Computed values

Ca2In6Cd (P-3m1) / OFR2 / density of states within about 0.2 eV of the Fermi level 0.382 states/eV per atom
Mo2WRu4Co (C2/m), at 2.5 gigapascals / GGA-PBEsol / density of states within about 0.2 eV of the Fermi level 0.860 states/eV per atom